thermal ALD of Ni on Ni(111) from Ni(tmeda)Cl2, then chd (doses: 10 Pa for 2 s then 100 Pa for 10 s, with 5 s purges, chd: 1,3-cyclohexadiene, tmeda: tetramethylethylenediamine) was studied in a mean-field microkinetic model on optB88-vdW//rev-vdW-DF2 (worse than guessing on published processes) (remark: this model missed its lab check; the model has no sink for the precursor's carbon, so any that stays limits growth; self-limited growth, with solid C favoured), where its net number of Ni atoms deposited per unit area per cycle at 300 °C equals 1.9 atoms/nm².